With PBE0-D3(BJ)//ωB97X-D3(BJ), we obtain for the reactant complex of the gas-phase oxidative addition MoHCp(CO)2 + NH3 → MoH2(NH2)Cp(CO)2 (singlet) (remark: not checked against measurements) a relative enthalpy ΔH at 298 K (isolated reactants taken as zero) of -127.8 kJ/mol. With CCSD(T)//ωB97X-D3(BJ), we obtain for the gas-phase ion-pair process e⁻ + Si₂H₅(NiPr₂) → SiH₂(NiPr₂)⁺ + SiH₃⁻ + e⁻ (parent molecule: (diisopropylamino)disilane) (remark: not checked against measurements) a thermochemical threshold at 0 K of 7.72 eV. With HSE06+rVV10 on r2SCAN+rVV10 geometries, we obtain for single K adatom on a free-standing pristine 1H-MoTe₂ monolayer (where it lands, in a periodic sheet of 63 atoms) (remark: the spin state depends on the k-mesh) an E_HOMO vs. vacuum level on the side with the atom of -3.19 eV and a bottom empty electronic level, measured from the vacuum level on the side where the atom sits of -2.78 eV. Calculations on Mg on Ru's site at the top of the slip by 1/3[1-100] on (0001) in Ru in P6₃/mmc with DFT-r2SCAN yield a QTAIM charge of Mg in the site adjacent to the fault plane of 1.59 e, a nearest-neighbor distance of Mg on the site nearest the fault plane of 2.658 Å, a magnesium Bader net charge away from the fault (bulk-like site) of 1.60 e, a distance between Mg and its closest neighboring atom, far from the fault of 2.693 Å and a V_rel (far from the fault) of 2.3 Å^3. With DFT-r2SCAN, we obtain for O trapped at a vacancy of Al in RuAl in Pm3̄m (O next to 2 Al and 2 Ru, one Ru atom moved from its own site to a site of Al) an O LVM energy (lowest of 3 modes, fixed host) of 34 meV, an O LVM energy (middle of 3 modes, fixed host) of 41 meV and a highest of the three localised-mode energies of oxygen (frozen host) of 64 meV. With r2SCAN-D4//ωB97X-D3(BJ), we obtain for the gas-phase dissociative ionization e⁻ + Fe(iPr-amd) → Fe⁺ + iPr-amd + 2 e⁻ (iPr-amd: N,N'-diisopropylacetamidinato) (remark: not checked against measurements; a ground state's spin is unsure) a thermochemical threshold at 0 K of 10.83 eV. With rev-vdW-DF2 on r2SCAN+rVV10 geometries, we obtain for the reaction Mg-O + H2O → Mg-OH + H-O of one molecule with one Mg-O bond in CaMgSi₂O₆ in non-crystalline form (at one 2.02 Å bond picked for a low transition state and for a low product, with the attacked Mg bonded to 5 O, and the leaving O to 1 Si, 1 Mg and 1 Ca at angles of 88° and 118° to the bond) (remark: the same calculation in r2SCAN+rVV10 missed its lab check on reaction energies; a learned potential made the glass; other bonds change too; the search is unsure in glasses with a metal; the attacked bond doesn't fully break; includes a lasting rearrangement of the glass) a ΔE_rxn (vs. free molecule + empty glass, negative = favourable) of -1.13 eV. Calculations on AbA/BcB/AbA/CaC/AbA-stacked 5-layer WSe₂ (sites lettered from the bottom, anions in capitals) with r2SCAN+rVV10 yield an in-plane lattice constant held at the single-layer value of 3.303 Å, a dipole potential step (upper vacuum relative to lower vacuum) of 1.5 mV and an out-of-plane 2D polarization (positive upward) of 0.013 pC/m. With DFT-PBEsol, we obtain for wurtzite Al₀.₇₅Sc₀.₂₅N doped with 16.7% Y on the cation sites ((0001) film at -2% biaxial strain, one quasi-random Al28Sc12Y8N48 cell) (remark: not checked against measurements) an open-circuit longitudinal sound velocity along the c axis of 7.96 km/s. With DD-PBE0, we obtain for Cl on O's site in amorphous In-Ga-Zn oxide (In:Ga:Zn = 1:4:1) (at an O site originally bonded to Ga at 1.90 Å, Ga at 1.90 Å, Ga at 1.92 Å) (remark: a learned potential made the glass; not checked against measurements; one site in one model; may include the glass's own relaxation; includes a lasting rearrangement of the glass) a charge-state transition level (+/−) under the CBM of 0.20 eV. Calculations on rock-salt MgO ((001) film clamped to the lattice of VN, space group I4/mmm, pseudocubic axes a ≤ b) with r2SCAN+rVV10 (remark: not checked against measurements) yield a unit-cell dimension a of 4.095 Å, a b-axis length of 4.095 Å, a lattice parameter c of 4.244 Å and a V/Z of 17.79 Å^3. Calculations on a N antisite on the O site in sinoite (Si₂N₂O) (charge +1, spin 1, about Cs symmetry, nucleus: O with 2 Si at 1.62 to 1.63 Å, 5.18 Å from the atom with the most spin, mean of 2 alike) with DD-PBE0 on HSE06 geometries (remark: HSE06, which gave the structure, may spread the hole too far) yield an a_iso(¹⁷O) of -1.34 MHz, an A_dip(¹⁷O) (A∥ = A_iso + 2A_dip) of -0.31 MHz, a nuclear quadrupole coupling constant of ¹⁷O of -5.34 MHz and a site spin magnetisation (Voronoi-cell integration) of 0.003 electrons.